SnCu3 (P63/mmc, no. 194), dilute Mg solute by r²SCAN => heat of solution of Mg on Cu's site 0.01 eV, heat of solution of Mg on Cu's site at saturation 0.71 eV, change of volume by one atom of Mg on Cu's site 7.2 Å³, binding energy of Mg on Cu's site with a vacancy 0.34 eV